Simulation summary

crystal & symmetry & case & method & result \\
\hline
ZrTiGeSi$_{3}$ & C222$_{1}$ & neutral Zr vacancy, 36 atoms/cell & r²SCAN+SOC & density of states within about 0.4 eV of the Fermi level 0.404 states/eV per atom \\
Ti$_{3}$Pd$_{5}$ & P4/mmm & Mn-for-Ti substitution (next to 9 Pd and 5 Ti), 1/12 substitution & PBEsol & substitution energy 1.13 eV \\